First-principles data

[DFT-r2SCAN] NbRu3H (Pm-3m): density = 11.00 g/cm³, energy above competing phases = -25 meV/atom, cohesive energy = 5.71 eV/atom, states at Fermi level = 0.77 per eV per atom
[r²SCAN+rVV10] AgZn2InTe4 (I-42m): density = 5.85 g/cm³, energy above competing phases = 10 meV/atom, cohesive energy = 2.82 eV/atom
[r²SCAN+rVV10] CdI2-type rhodium ditelluride: density = 8.26 g/cm³, energy above competing phases = 37 meV/atom, cohesive energy = 4.05 eV/atom, states at Fermi level = 0.53 per eV per atom [experiment: density 8.26 g/cm³ (X-ray density)]
[DFT-PBEsol] hexagonal LuPt2Si (P6_3/mmc, no. 194): density = 14.42 g/cm³, states at Fermi level = 0.33 per eV per atom